Calculated properties

Within PBE, NaCl-type HgS is found to have a density of states within about 0.2 eV of the Fermi level of 0.444 states/eV per atom and a mean Fermi velocity of 5.072 10⁵ m/s.
hexagonal antiperovskite NaBa3N was studied in optB88-vdW (remark: doubtful), where its density of states within about 0.2 eV of the Fermi level equals 0.658 states/eV per atom.